First-principles data

With r²SCAN, we obtain for the (111) surface plane of Nb3Si2 in #127 an E_surf of 2.31 J m⁻².